Computed values

Q: What does PW6B95-D3(BJ)//ωB97X-D3(BJ) (ωB97X-V for some structures) give for a ligand-transfer intermediate in the gas-phase reaction MoCl4 + Al(CH3)3 → Mo(CH3)Cl3 + Al(CH3)2Cl (multiplicity = 3, bonds present: both old and new) (remark: not checked against measurements)?
A: The enthalpy change from the free reactants at 298 K is -88.8 kJ mol⁻¹.

Q: What does ωB97M-V//ωB97X-D3(BJ) give for the reactant complex (RC) for the insertion reaction MoOCl3 + SiCl2 → MoO(SiCl3)Cl2 in the gas phase (multiplicity = 2) (remark: not checked against measurements)?
A: The enthalpy change from the free reactants at 298 K is -73.6 kJ mol⁻¹.

Task: estimate the r2SCAN-D4//ωB97X-D3(BJ) result for the product complex of the gas-phase reaction Si(CH3)3(N(CH3)2) + Si(NH2)(OSiH3)3 → Si(CH3)3(NHSi(OSiH3)3) + HN(CH3)2 (singlet; second reactant: a molecular model of an amino group on oxide; surface modeled: silicon oxynitride) (remark: not checked against measurements).
Answer: enthalpy change from the free reactants at 298 K -53.6 kJ mol⁻¹

Q: What does r2SCAN-D4//ωB97X-D3(BJ) give for a ligand-transfer intermediate in the gas-phase reaction HfI4 + AlH(CH3)2 → HfHI3 + Al(CH3)2I (singlet state, old and new bonds both present) (remark: not checked against measurements)?
A: The enthalpy change from the free reactants at 298 K is -94.5 kJ mol⁻¹.